Calculated properties

Mn3CuAu2Sn2 in Amm2 by PBE (remark: doubtful: the cell and its end members may not have kept one structure) → alloy formation enthalpy from the Amm2 parent compounds Mn$_{3}$Cu$_{3}$Sn$_{2}$ and Mn$_{3}$Au$_{3}$Sn$_{2}$ 8.132 meV per atom